Simulation summary

- monoclinic hafnium dioxide (No. 14), complex of Lu replacing Hf and Sc replacing Hf, charge -1, spin 1/2, about C1 symmetry, nucleus: Hf with 7 O at 2.04 to 2.23 Å, 2.2 Å from the atom with the most spin: DD-PBE0 on HSE06 geometries (remark: this charge is never the stable one; the isotropic part lacks core polarization) Hf-177 isotropic HFCC -16.2 MHz, dipolar ¹⁷⁷Hf hyperfine coupling constant T (A∥ = a_iso + 2T) -0.68 MHz
- hafnon (hafnium orthosilicate), complex of Ti replacing Hf and Y replacing Hf, charge 0, spin 1/2, about C1 symmetry, nucleus: Hf with 8 O at 2.08 to 2.69 Å, 4.74 Å from the atom with the most spin: DFT-HSE06 (remark: the isotropic part lacks core polarization) Hf-177 isotropic HFCC -6.83 MHz, dipolar ¹⁷⁷Hf hyperfine coupling constant T (A∥ = a_iso + 2T) 0.68 MHz